Au2Al in P63/mmc by PBE+D4 => near-Fermi-level density of states (DOS, window half-width ≈ 0.2 eV) 0.220 states/eV per atom
Co2OS in P-6m2, at 2.5 GPa by PW91 (remark: doubtful) => near-Fermi-level density of states (DOS, window half-width ≈ 0.2 eV) 0.561 states/eV per atom
HfWO5 in Pmn21, +2% biaxial strain in the (010) plane by HSE06@PBE => theoretical lowest direct band-gap energy E_dir 2.561 eV
YAlO3 in R-3, +1% biaxial strain in the (0001) plane by vdW-DF-cx => theoretical energy gap 4.73 eV